Calculated properties

GGA-PBEsol run on Co₃PdNi₄ (space group No. 160), Cu_Ni (site 2 of 4), 25% Cu finished: length of lattice vector a = 2.517 angstrom, lattice constant c = 48.76 angstrom, mean distance between the dopant and its 12 nearest neighbours = 2.507 angstrom, relative variation of the volume per atom = 0.972 %